Compound & Case & Functional & Remark & Net s spin on the atom (in its PAW sphere) [electrons] & Net p spin on the atom (in its PAW sphere) [electrons] & Net d spin on the atom (in its PAW sphere) [electrons] \\
\hline
amorphous phase of InGaZnO4 (270 K/ps quench) & In atom (neighbours O at 2.13, 2.15, 2.16, 2.18, 2.19 and 2.50 Å; nearest metal Zn at 2.98 Å; 4.76 Å from the defect) at an O vacancy (charge +1; the missing O was bonded to 1 In and 2 Zn; nearest metals Zn at 1.7 Å, In at 1.9 Å, Zn at 2.3 Å, In at 3.3 Å and Zn at 3.3 Å) & HSE06 on r2SCAN geometries & a learned potential made the glass; it may ionize in a larger cell; this form is never the stable one in HSE06 & 0.004 & 0.002 & 0.001 \\